Calculated properties

[the study of adsorption in HSE06+D4 (starting from r2SCAN's structures)] As1 Bi1 Mg2 O6 (space group Cmcm, #63), (1 3 0) slab: ΔE_ads(OH) at the HSE06-D4 level = 2.19 eV
[the study of adsorption in HSE06+D4 (starting from r2SCAN's structures)] Tm2MoAl3 (space group R-3m), (10-11) surface: ΔE_ads(OH) at the HSE06-D4 level = -1.95 eV, adsorption energy of chlorine from HSE06 with the D4 dispersion correction = -2.55 eV, difference in adsorption energies (Cl minus OH) at the HSE06-D4 level = -0.60 eV
[the study of adsorption in HSE06+D4 (starting from r2SCAN's structures)] strontium magnesium tantalate (space group P-3m1, #164), (01-12) slab: ΔE_ads(OH) at the HSE06-D4 level = 1.07 eV
[the study of adsorption in HSE06+D4 (starting from r2SCAN's structures)] Hf2BeAl3 (space group R-3m), (10-11) surface: ΔE_ads(OH) at the HSE06-D4 level = -1.60 eV, adsorption energy of chlorine from HSE06 with the D4 dispersion correction = -2.07 eV, difference in adsorption energies (Cl minus OH) at the HSE06-D4 level = -0.47 eV
[the study of adsorption in HSE06+D4 (starting from r2SCAN's structures)] Zr2SiAs3 (space group P-4m2), (001) surface: ΔE_ads(OH) at the HSE06-D4 level = 0.10 eV
[the study of adsorption in HSE06+D4 (starting from r2SCAN's structures)] Ca6 Pd5 (space group Immm, #71), (0 1 1) slab: ΔE_ads(OH) at the HSE06-D4 level = -1.87 eV, adsorption energy of oxygen from HSE06 with the D4 dispersion correction = -1.53 eV, difference in adsorption energies (O minus OH) at the HSE06-D4 level = 0.34 eV
[the study of adsorption in HSE06+D4 (starting from r2SCAN's structures)] Nb1 O8 Pr2 Sb1 (space group I-4m2, #119), (1 0 0) slab: ΔE_ads(OH) at the HSE06-D4 level = 2.04 eV
[the study of adsorption in HSE06+D4 (starting from r2SCAN's structures)] Al1 Ge1 O3 (space group P-31m, #162), (10-10) slab, slab: large: ΔE_ads(OH) at the HSE06-D4 level = 1.45 eV
[the study of adsorption in HSE06+D4 (starting from r2SCAN's structures)] weberite-type La3TaO7, (1 0 1) slab: ΔE_ads(OH) at the HSE06-D4 level = 0.79 eV
[the study of adsorption in HSE06+D4 (starting from r2SCAN's structures)] Tc1 Ti3 Zn2 (space group P4/mmm, #123), (0 0 1) slab: ΔE_ads(OH) at the HSE06-D4 level = -1.80 eV, adsorption energy of chlorine from HSE06 with the D4 dispersion correction = -2.39 eV, difference in adsorption energies (Cl minus OH) at the HSE06-D4 level = -0.59 eV
[the study of adsorption in HSE06+D4 (starting from r2SCAN's structures)] inverse spinel zinc orthostannate (space group Imma, #74), (1 0 1) slab: ΔE_ads(OH) at the HSE06-D4 level = 1.17 eV
[the study of adsorption in HSE06+D4 (starting from r2SCAN's structures)] Ca1 Cu2 O4 (space group I4_1/a, #88), (2 1 1) slab: ΔE_ads(OH) at the HSE06-D4 level = -0.89 eV